Q: What does PBEsol give for the (0001) face of hcp lutecium (16.1 Å slab)?
A: The specific surface energy is 1.29 J m⁻².